Simulation summary

Sr2TiGeO6 (space group Fm-3m) | PBEsol | energy of formation -2.82 eV/atom
PbWO5 (space group Cm) | r2SCAN | mean distance from the Pb site to its 5 nearest neighbours 2.139 Å
HfPd2 (space group Fddd) | r2SCAN | electron-phonon coupling constant λ 0.114 | electrons' mean free path at 300 K 23.69 nm
SrCaNI (space group P-3m1) | HSE06 | calculated band gap 3.02 eV
Ba2Ag2IBr5 (space group Cm) | PET-OMat-S (machine-learned potential) | bulk modulus 20 GPa
Ba2CuO2Cl (space group R-3m) | r2SCAN (remark: doubtful: it includes the strain energy of another functional's geometry) | energy of formation -2.37 eV/atom
HfWSe2Te2 (space group P3m1) | rVV10 | energy of formation -0.47 eV/atom
Al3P2As (space group P3m1) | MS2 | hole mass (harmonic mean over directions) 0.355 m_e
Ag2GeS3 (space group Cc), (010) biaxial strain, ε = +0.5% | PET-OMAD-S (machine-learned potential) | energy relative to the unstrained cell 0.280 meV/atom | mean in-plane stress, positive in tension 0.414 GPa
Fe3As2 (space group P-3m1) | LDA | calculated band gap 0.00 eV
Zn4SiGeO8 (space group F-43m) | TASK | hole mass (harmonic mean over directions) 1.226 m_e
TaNbMo2C3 (space group R3m) | r2SCAN | density 10.06 g/cm³ | mean distance to the nearest neighbour 2.152 Å | lattice constant a 3.091 Å | lattice constant c 30.05 Å | mean distance from the Mo site to its first shell of neighbours 2.156 Å